We ran the Bethe-Salpeter equation for an X-ray absorption spectrum (on r²SCAN's bands) on NOF<sub>3</sub> (R3m) and found that its F K-edge XANES first-peak cross section (BSE) is 4.466 Mb.